Simulation summary

Within r2SCAN ΔSCF on r2SCAN+rVV10 geometries, a surface Mo atom (bonded to 10 Mo, and to 2 N and Mo of the adsorbate; 0.2 Å above the adsorbate-free surface's top heavy atom) beside reacted Mo(NtBu)2(NMe2)2 (split into C10H24MoN3 (on Mo) and C2H6N (on Mo)) on bare Mo(110) (coverage 0.65 per nm²) (remark: its lab check passed, but had no case like this; other products may be lower) is found to have a binding energy of the Mo 3d5/2 photoemission line (zero at the Fermi level, calibrated using one measured line) of 227.92 eV, a Mo 3d5/2 binding energy shift relative to the substrate peak of 0.02 eV, an initial-state term of ΔEB(Mo 3d5/2) relative to the substrate line of 0.13 eV and a Mo 3d5/2 final-state shift vs. the substrate line of -0.11 eV.